{"formula": "Ti6TlSnC2", "sg": "Fm-3m", "xc": "PBEsol", "average volume per atom [Å^3/atom]": 14.8}
{"formula": "HfCoNiIn", "sg": "F-43m", "xc": "HSE06", "average volume per atom [Å^3/atom]": 15.6}
{"formula": "CoFe4Zr5", "sg": "P4/mmm, No. 123", "xc": "PET-OMat-S (machine-learned potential)", "average volume per atom [Å^3/atom]": 16.0}
{"formula": "CGe5Si5Sn", "sg": "Cm, No. 8", "xc": "PET-OMat-S (machine-learned potential)", "average volume per atom [Å^3/atom]": 21.1}